Calculated properties

| compound | symmetry | system | functional | remark | formation energy [eV] |
|---|---|---|---|---|---|
| GeSi2N4 | P21/m | neutral N vacancy (site 2 of 4), 28-atom cell, from the pure elements | PET-OMat-S (machine-learned potential) | - | 4.03 |
| Al₄In₇GaN₁₂ | P3m1, no. 156 | neutral V_Al center (site 1 of 2), 24-atom cell, from the pure elements | PBEsol+D3(BJ) | doubtful: it includes the strain energy of another functional's geometry | 8.48 |
| Al₂BAs₃ | P3m1, no. 156 | neutral V_Al center (site 2 of 2), 24-atom cell, from the pure elements | PBE | doubtful: it includes the strain energy of another functional's geometry | 2.47 |
| Mo₂CuAl₅ | P4/mmm, no. 123 | neutral Cu_Mo center (next to 12 Al), 32-atom cell, from the pure elements | PW91 | doubtful: it includes the strain energy of another functional's geometry | 1.26 |
| ordered Hf₀.₅Zr₀.₅SeTe | P3m1, no. 156 | neutral V_Se center (next to 3 Zr), 24-atom cell, from the pure elements | PBE+D3(BJ) | - | 3.67 |
| copper thiophosphate | Pmn2₁, no. 31 | neutral Pᵢ center, 32-atom cell, from the pure elements | WC | doubtful: it includes the strain energy of another functional's geometry | 1.74 |
| TlVC₂ | R3m, no. 160 | neutral v_C center (3-fold site), 28-atom cell, from the pure elements | PBE | - | 0.56 |
| ordered W₀.₇₅Mo₀.₂₅N | P3m1, no. 156 | neutral V_Mo center, 32-atom cell, from the pure elements | PBE | - | 1.42 |
| Zn₂HfO₄ | Fd3̄m, no. 227 | neutral V_O center, 28-atom cell, from the pure elements | PBE | - | 5.11 |
| ordered Al₀.₅In₁.₅S₃ | R3, no. 146 | neutral V_S center (site 1 of 2), 30-atom cell, from the pure elements | PBE+D4 | doubtful: it includes the strain energy of another functional's geometry | 2.30 |
| Mg₂Zn₄S₃Te₃ | P3m1, no. 156 | neutral S_Te center (site 2 of 3), 36-atom cell, from the pure elements | PBEsol | - | -0.90 |
| WMo₂Pt₆ | C2/m, no. 12 | neutral W_Mo center, 27-atom cell, from the pure elements | MACE-MPA-0 (machine-learned potential) | - | 0.00 |